DFT results

Q: What does DFT (r2SCAN) give for Ba2SrV2O8 (space group R-3m)?
A: The lowest zone-center optical phonon frequency (negative if imaginary) is -46.52 cm⁻¹, the average high-frequency dielectric constant is 3.652, the orientationally averaged refractive index in the long-wavelength limit is 1.911 and the birefringence n∥ − n⊥ relative to the optic axis is 0.027.

Q: What does SevenNet-l3i5 (machine-learned potential) give for Ag3AsSe4 (space group P-43m)?
A: The lowest zone-center optical phonon frequency (negative if imaginary) is 21.48 cm⁻¹.

Task: estimate the SevenNet-l3i5 (machine-learned potential) result for Mg2Zn2HfSnO8 (space group C2/m).
Answer: lowest zone-center optical phonon frequency (negative if imaginary) 83.03 cm⁻¹

Q: What does DFT-PBEsol give for Cs2H2FI3 (space group Fmm2)?
A: The lowest zone-center optical phonon frequency (negative if imaginary) is -38.31 cm⁻¹, the average high-frequency dielectric constant is 2.985 and the orientationally averaged refractive index in the long-wavelength limit is 1.728.